Calculated properties

At the r²SCAN+rVV10 level, Pd_i (intralayer) in free-standing monolayer 2H-WSe₂ (remark: the same atoms are lower as another defect; not checked against measurements) shows a binding energy of the free neutral atom to the sheet (positive if bound) of -1.00 eV.

At the rev-vdW-DF2 level, SiI3 adsorbed on Si-terminated NiSi2(111) (remark: this method missed its lab check; some starts fell apart, so it may be short-lived) shows a formation energy (gas-phase references: HI, SiH₄, H₂) of -3.40 eV.